Computed values

Task: estimate the DFT (r2SCAN) result for substitutional Sc on the Ga site (Sc_Ga) in hexagonal gallium nitride (electrically neutral).
Answer: minimum principal value of the onsite force-constant tensor Φii of the scandium atom 18.1 eV/Å², on-site force constant of Sc along the intermediate principal axis 21.3 eV/Å² and on-site spring constant k_max of scandium in the direction of greatest stiffness 21.3 eV/Å²

Task: estimate the DFT (r2SCAN) result for substitutional Sc on the Si site (Sc_Si) in 4H-silicon carbide (polytype 4H, cubic (k) Si lattice site, charge state q = -1).
Answer: minimum principal value of the onsite force-constant tensor Φii of the scandium atom 17.6 eV/Å², on-site force constant of Sc along the intermediate principal axis 21.9 eV/Å² and on-site spring constant k_max of scandium in the direction of greatest stiffness 21.9 eV/Å²